First-principles data

non-crystalline InGaZnO4 formed by cooling at 270 kelvin per picosecond, Ga atom (bonded to 4 O at 1.82 to 1.89 Å) (the 3rd highest in coupling of 3 such), sample 6, generated by quenching, no defect introduced by HSE06 on r2SCAN geometries (remark: such values missed their lab check; a learned potential made the glass) → ⁷¹Ga quadrupole coupling constant (C_Q) 11.4 MHz